DFT results

DFT (r2SCAN) run on ScN [Fm-3m], cleavage on the (110) plane, cut between atomic planes 1.59 Å apart, with Sc and N outermost on both sides finished: rigid separation energy (at a rigid opening of 0.15 Å) = 0.170 J/m², rigid separation energy (at a rigid opening of 0.3 Å) = 0.594 J/m², rigid separation energy (at a rigid opening of 0.45 Å) = 1.158 J/m², rigid separation energy (at a rigid opening of 0.6 Å) = 1.781 J/m², rigid separation energy (at a rigid opening of 0.8 Å) = 2.605 J/m², rigid separation energy (at a rigid opening of 1.05 Å) = 3.536 J/m²
PBEsol ΔSCF on r2SCAN+rVV10 geometries run on silanol-terminated SiO₂ (α-cristobalite, (101) face) with 4.9 single ≡Si–OH sites per nm², C atom (in a molecule with no bond to the surface; bonded to 3 H and N; one of 4 alike) of intact adsorbed SiMe2(NMe2)2, coverage = 0.61/nm2 (remark: not checked against measurements) finished: core-level C 1s binding-energy shift (relative to C bonded to 3 H and N in gaseous SiMe2(NMe2)2) = 0.04 eV
ωB97M-V/SMD//B3LYP-D4 run on third transition state in the aqueous cleavage of the Si-O bond of Si(OSiH₃)F₂-OSiH₃ (a cluster model of SiO₂) by water, 6 further explicit waters, in pure water, associative path; at this point: Si-O breaks and H transfer finished: Si-O Wiberg bond order (bond to the leaving group) = 0.22, intrinsic atomic orbital charge on the central Si = 2.00 e, intrinsic atomic orbital charge on the leaving O = -0.88 e
RPBE on r2SCAN+rVV10 geometries run on orthorhombic (Pca2_1) ZrO₂(001) ferroelectric capacitor with Ti-terminated TiN(111) electrodes at zero bias, 8 cation planes thick, rock-salt TiN strained to fit the film, abrupt single-domain model, polarization counted from cubic fluorite, with 1 O added for each outermost cation at its top interface (remark: not checked against measurements) finished: difference between the polarities in the two interfaces' mean electron barrier (polarized up minus down) = 0.10 eV, energy difference between the polarities (polarized up minus down) = -0.24 J/m²
r2SCAN+rVV10 run on fluorinated ZnO(101̄0) (wurtzite) with F at 11.9 per nm², C atom (bonded to 3 H and C; one of 2 alike) of intact adsorbed iPrOH, coverage = 0.75/nm2 (remark: the surface is metastable, as it has a lower form; a bond of the surface opens) finished: bond length C-H = 1.09 Å, bond length C-C = 1.51 Å, height above the adsorbate-free surface's top heavy atom = 1.9 Å
rev-vdW-DF2//r2SCAN+rVV10 run on pristine Cu₂O(111) surface, reaction Cu* + H(Me2amd)(g) → Cu vacancy holding 1 H + Cu(Me2amd)(g) (Me2amd = N,N'-dimethylacetamidinate) at a top Cu atom (originally bonded to 1 O), 1.24 nm² surface cell (remark: r2SCAN+rVV10 missed its lab check on which materials etch; its electronic state is in doubt) finished: overall reaction energy per atom removed = 2.25 eV
r2SCAN ΔSCF on r2SCAN+rVV10 geometries run on bare monoclinic HfO2(001), Si atom (in H7NSi3; bonded to 3 H and N) of reacted trisilylamine (split into H8NSi3 (on Hf and O) and H (on Hf)), coverage 0.95 per nm² (remark: its lab check passed, but had no case like this; the surface is metastable, as it has a lower form; other products may be lower) finished: core-level Si 2p3/2 binding energy (from the vacuum level of the adsorbate-free surface, calibrated to one measured line) = 106.37 eV
rev-vdW-DF2 run on dissociation of adsorbed SiH₂Cl₂ into adsorbed SiH₂Cl and adsorbed Cl on the Si-terminated (011) surface of PtSi (b < a < c setting) precovered with 15.8 Si per nm², surface cell area 1.58 nm² (remark: this method missed its lab check on clean surfaces' barriers; the search may have missed a lower arrangement of the layer) finished: activation barrier from the adsorbed reactant = 0.54 eV, energy of the transition state relative to the gas-phase reactant = 0.12 eV
rev-vdW-DF2//r2SCAN+rVV10 run on clean (111) surface of Al, reaction SiH3(NiPr2) → SiH3* + NiPr2* (dissociative adsorption), 1.10 nm² surface cell (remark: r2SCAN+rVV10 missed its lab check on barriers; a higher saddle may lie on the way; a lower path may exist) finished: activation barrier (from the adsorbed state) = 0.79 eV, transition-state energy (relative to the separated reactants) = 0.25 eV, reverse barrier = 0.12 eV, overall barrier (largest rise from any state to a later one) = 0.79 eV
harmonic transition-state theory on rev-vdW-DF2 run on reaction Ti(CH3)2Cp2* + H* → Ti(CH3)2(Cp)* + CpH* on Si-terminated TiSi(210) (axes b < c < a) (remark: this method missed its lab check on barriers; the path may rise further; only an estimate, as no saddle converged) finished: log10 of the forward rate constant in s⁻¹ (200 °C, per site at unit coverages) = -1.5, log10 of the forward rate constant in s⁻¹ (300 °C, per site at unit coverages) = 1.1, log10 of the forward rate constant in s⁻¹ (400 °C, per site at unit coverages) = 2.9, log10 of the backward rate constant in s⁻¹ (300 °C, per site at unit coverages) = -2.2
hybrid DFT (HSE06) run on an N vacancy near the interface of Al2O3 on Al0.25Ga0.75N(0001), 3.5 Å into the Al0.25Ga0.75N from interface 2, the N face, (000-1), of Al0.25Ga0.75N against Al2O3, at a site bonded to 4 Ga, Fermi level at the VBM of Al0.25Ga0.75N, against N2 molecules (remark: one site in one model; not converged with the cell's size; not checked against measurements) finished: formation energy (charge +3) = -1.52 eV
LAK on r2SCAN geometries run on Ga-substituted Si₃Ge (P-4m2, 1.56% of Ge atoms replaced, dopant density 1.9×10²⁰ cm⁻³), ordered alloy, periodic dopants in charge state q = 0, undoped lattice parameters from r2SCAN, w/o SOC (remark: not checked against measurements) finished: Fermi level below the valence band edge (undoped host with as many holes in rigid bands) = 0.120 eV, density of states at the Fermi level (undoped host with as many holes in rigid bands) = 2.6e+21 per eV per cm³